Computed values

DFT-r2SCAN run on ZnTe (F-43m), in shear on (111) along [1-10], other stresses relaxed finished: shortest interatomic distance d(Zn–Te) at the highest stress for pairs that were neighbours before straining = 2.62 Å, maximum Zn–Te bond length at peak stress (bonds as defined in the unstrained crystal) = 2.81 Å